First-principles data

We ran r2SCAN meta-GGA on a Cr-for-Hf substitution in HfO2 in Pca2_1 and found that its closest chromium–oxygen distance, charge state +2 is 1.64 angstrom, its displacement of Cr from the lattice site in charge state +2 is 0.24 angstrom, its closest chromium–oxygen distance, charge state +1 is 1.65 angstrom, its displacement of Cr from the lattice site in charge state +1 is 0.29 angstrom, its closest chromium–oxygen distance, charge state -1 is 1.96 angstrom and its displacement of Cr from the lattice site in charge state -1 is 0.28 angstrom.